compound  space group  system  theory  remark  result
ring opening of adsorbed cyclo[CCCHCHCCHCHCH] to CCHCHCHCCHCHC* on Rh(111)  -  -  optB88-vdW//rev-vdW-DF2  not checked against measurements  reaction energy (each species adsorbed separately) -0.52 eV
gas-phase reaction W(CO)5(OH2) → W(CO)4(OH2) + CO  -  -  a collision-limit estimate on ωB97M(2)//PBE0-D3(BJ)  not checked against measurements  log10 of an upper bound on the high-pressure rate constant in s⁻¹ (200 °C) -0.3; log10 of an upper bound on the high-pressure rate constant in s⁻¹ (300 °C) 2.8; log10 of an upper bound on the high-pressure rate constant in s⁻¹ (400 °C) 5.0
gaseous imidazole  -  C atom (bonded to H and 2 N), isolated molecule  RPBE ΔSCF on r2SCAN+rVV10 geometries  -  core-level C 1s binding energy (from the vacuum level, calibrated to one measured line) 291.78 eV; core-level C 1s binding-energy shift (relative to C bonded to 4 H in gaseous CH4) 0.94 eV
SnS-structured monolayer SnSe  -  biaxially strained by +2%, initialized in a polar state and then relaxed  r2SCAN+rVV10  not checked against measurements  valence band maximum relative to the vacuum above (at 0.78 of the way from Γ to X) -4.860 eV; conduction band minimum relative to the vacuum above (at 0.80 of the way from Γ to X) -3.280 eV
rhombohedral yttrium oxide fluoride  -  point defect Sn<sub>Y</sub>, μ<sub>i</sub> = μ<sub>i</sub>(pure element) for every species  HSE06  a hybrid suits this metal reservoir poorly; not checked against measurements  formation energy with Fermi level in mid gap 6.93 eV; most stable charge with Fermi level in mid gap 1 e; formation energy with Fermi level at valence band top (charge +1) 3.61 eV; formation energy with Fermi level at valence band top (charge -1) 10.96 eV
borophosphosilicate glass (BPSG) with 3 B and 2 P atoms per 14 Si atoms (Si<sub>28</sub>B<sub>6</sub>P<sub>4</sub>O<sub>75</sub> cell)  -  reaction P=O + H2O → P(OH)-OH of one molecule with one P=O bond, attack on P at one representative 1.45 Å double bond whose O is attached to 1 P, with P–O distances of 1.45, 1.56, 1.57 and 1.61 Å around the attacked atom  r2SCAN+rVV10  barely checked against measurements; the glass is a bond-switching model; probably about 0.2 eV too low, to judge by coupled cluster on molecules  transition-state energy (relative to the free gas and the empty glass) 0.81 eV; activation barrier (from the molecule's lowest state beside the bond) 1.51 eV
bare amorphous HfO2  -  etch step (*Br)2(*O)2HfBr2 → the surface without it + HfBr4(g) (HfBr4 leaving; once the site has reacted with 4 HBr), 1.19 nm² cell  rev-vdW-DF2//r2SCAN+rVV10  not checked against measurements; it's only for a move to another site; one patch of a glass that a learned potential made  reaction energy (to the adsorbed products, before desorption) 0.20 eV
Pt2Si  I4/mmm  -  PBEsol  not checked against measurements  product ρλ of resistivity and mean free path (constant mean free path, along a) 17.2 ×10⁻¹⁶ Ω m²; product ρλ of resistivity and mean free path (constant mean free path, along c) 6.16 ×10⁻¹⁶ Ω m²; product ρλ of resistivity and mean free path (constant mean free path, averaged over directions) 10.8 ×10⁻¹⁶ Ω m²